{"compound": "CrTe2F", "space_group": "R-3m", "method": "HSE06", "calculated band gap [eV]": 0.00}
{"compound": "rhombohedral SrAlB2O6", "space_group": "R-3, #148", "system": "at 2 GPa", "method": "r2SCAN+rVV10", "calculated band gap [eV]": 0.00}
{"compound": "hexagonal Mn3Ge", "space_group": "P6_3/mmc, #194", "system": "at 8 GPa", "measured": "Mn3Ge (phase not stated) at ambient pressure: band gap 0 eV (a metal, no gap)", "method": "r2SCAN", "calculated band gap [eV]": 0.00}
{"compound": "orthorhombic strontium pyroniobate", "space_group": "Cmc2_1, #36", "system": "-2.4% uniaxial strain along [001], other dimensions held", "measured": "unstrained Sr2Nb2O7 (layered perovskite, Cmc21): band gap 3.9 eV", "method": "HSE06", "calculated band gap [eV]": 4.10}